| crystal | symmetry | theory | remark | net magnetic moment [μB/atom] |
|---|---|---|---|---|
| Sr2Ho3Se6 | C2/m, No. 12 | r2SCAN+rVV10 | 4f moments left out | 0.00 |